{"formula": "LiHgVO4", "sg": "P-421m", "xc": "r²SCAN+rVV10", "volumetric mass density [g/cm3]": 5.66, "energy above the convex hull of competing phases [meV/atom]": 15, "cohesive energy (E_coh) [eV atom⁻¹]": 4.62}